DFT results

Compound, Space group, Case, Theory, Remark, "Migration barrier for O by vacancies in all three directions, by HSE06 [eV]"
Fe3GaLa6Mn4O24Sr, R3, "ion: O, by: vacancy, directions: 3", "HSE06 (on a learned potential's structures, which DFT didn't relax again where its forces were small, with any size correction from that potential's own relaxations, and in HSE06's lattice)", here with no correction for the supercell's size, 0.72
Lu2O8UZr, I-4, "ion: O, by: vacancy, directions: 3", "HSE06 (on a learned potential's structures, which DFT didn't relax again where its forces were small, with any size correction from that potential's own relaxations, and in HSE06's lattice)", here with no correction for the supercell's size, 0.39
bixbyite lanthanum sesquioxide, -, "ion: O, by: vacancy, directions: 3", "a search for hops corrected in HSE06 (with a learned potential, which alone relaxed some or all structures)", here with no correction for the supercell's size, 0.75
BiO4Pa, I41/amd, "ion: O, by: vacancy, directions: 3", "a search for hops corrected in HSE06 (with a learned potential, which alone relaxed some or all structures)", -, 0.54
Ge3O12Sr4Zr, Im-3m, "ion: O, by: vacancy, directions: 3", "a search for hops corrected in HSE06 (with a learned potential, which alone relaxed some or all structures)", -, 0.11
MgNi2O4, I41/amd, -, "HSE06 (on a learned potential's structures, which DFT didn't relax again where its forces were small, with any size correction from that potential's own relaxations, and in HSE06's lattice)", here with no correction for the supercell's size, 1.51